Calculated properties

compound; symmetry; case; functional; result
AlGa3P2Sb2; C2; -1% (100) biaxial strain; r2SCAN; "maximum first-shell Sb–neighbour separation r_max 2.639 Å; (100) out-of-plane strain 0.890 %"
In4GaP4Sb; Imm2; at 4.5 GPa; HSE06; "maximum first-shell Sb–neighbour separation r_max 2.704 Å; volume strain εV -5.831 %"
RbCdSbBr3Cl3; P1; -; r2SCAN; maximum first-shell Sb–neighbour separation r_max 2.835 Å
Ga2Al2P3Sb; C2; at 6 GPa; HSE06; "maximum first-shell Sb–neighbour separation r_max 2.554 Å; volume strain εV -6.428 %"
GaAl3AsSb3; Amm2; at 4 GPa; HSE06; "maximum first-shell Sb–neighbour separation r_max 2.620 Å; volume strain εV -5.829 %"
B4PAsSb2; Amm2; -1.5% (010) biaxial strain; r2SCAN; "maximum first-shell Sb–neighbour separation r_max 2.242 Å; (010) out-of-plane strain 0.483 %"
BeCdSn2SbAs3; Cm; -2.4% (001) biaxial strain; r2SCAN; "maximum first-shell Sb–neighbour separation r_max 2.433 Å; (001) out-of-plane strain 2.479 %"
Al3PAsSb; C222; -; r2SCAN; maximum first-shell Sb–neighbour separation r_max 2.622 Å
Sb4Se3; Pnma; at 1 GPa; r²SCAN+D3(BJ); "maximum first-shell Sb–neighbour separation r_max 2.880 Å; volume strain εV -6.904 %"
In2TlAl2Sb5; Imm2; at 1.5 GPa; r2SCAN; "maximum first-shell Sb–neighbour separation r_max 2.848 Å; volume strain εV -2.981 %"